crystal & case & functional & remark & result \\
\hline
low-cristobalite SiO$_{2}$(101) carrying 4.9 single silanol (≡Si–OH) sites per nm² & etch step (*O)3SnF + HF(g) → (*O)2SnF2···*OH (HF adding across the Sn-O back bond; Sn in place of the reacting Si atom), 1.63 nm² slab model & r2SCAN+rVV10 & this method missed its lab check on barriers; a lower adsorbed state, with the proton already passed, may exist & intrinsic activation barrier (referenced to the adsorbed reactants) 0.30 eV \\
Ru(0001) at full monolayer H* coverage on fcc sites & reaction MoO2Cl2 → MoOCl2* + O*, slab cell with a surface area of 1.01 nm² & optB88-vdW//r2SCAN+rVV10 & r2SCAN+rVV10 missed its lab check on barriers & ΔE‡ (from the adsorbed state) 1.10 eV; transition-state energy referenced to the reactants at infinite separation 0.60 eV \\
clean Mo(110) & reaction [CHO2]* + MoCl5 → Cl* + [CHO2]MoCl4* at a full inhibitor layer of HCOOH (bound by HCOOH → CHO2* + ½ H2; 7.2 per nm²), slab cell with a surface area of 1.54 nm² & rev-vdW-DF2//r2SCAN+rVV10 & not checked against measurements; from a constrained structure, not a true saddle; the adsorbed precursor is ionized, so this holds only at about one per cell; the constraint may raise the top & ΔE‡ (from the adsorbed state) 1.08 eV \\
fluorinated ZnO(10$\bar{1}$0) in the wurtzite structure, 11.9×10¹⁴ F/cm² & ligand transfer F* + GeCl4 → Cl* + GeFCl3, which hands Cl to a top Zn atom (originally bonded to 4 F and 1 O), A = 1.34 nm² per surface cell & ωB97M-V//r2SCAN+rVV10 & r2SCAN+rVV10 missed its lab check on barriers; the surface is metastable, as it has a lower form & ΔE‡ relative to the adsorbed state 0.56 eV; energy of the TS referenced to the separated reactants -0.01 eV; activation energy of the reverse reaction, measured from the adsorbed products 0.93 eV; E$_{a}$,overall (largest rise from any state to a later one, incl. desorption) 0.56 eV \\